Within PBEsol with spin–orbit coupling + Landauer transport, the fcc Ir(111) / Ir2Si-terminated MnP-type IrSi(101) junction (listed from the bottom up, matched at 12:3 surface cells, strained by up to 1.8%, close-packed rows parallel) (remark: the same calculation in r2SCAN missed its lab check on sharp joins of pure metals; an idealized interface; may not be converged) is found to have a specific resistance of 5.51 fΩ m², a mean electron reflection probability (incident from the lower Ir) of 92.9 %, a mean electron reflection probability (incident from the upper IrSi) of 44.4 % and a Landauer conductance per area of 0.1246 ×10¹⁵ S/m².

the (21$\bar{3}$4) twin grain boundary in hcp hafnium was studied in PBEsol + Landauer transport (remark: the same calculation in r2SCAN missed its lab check), where its specific resistance equals 2.07 fΩ m², its mean electron reflection probability equals 53.3 % and its Landauer conductance per area equals 0.2578 ×10¹⁵ S/m².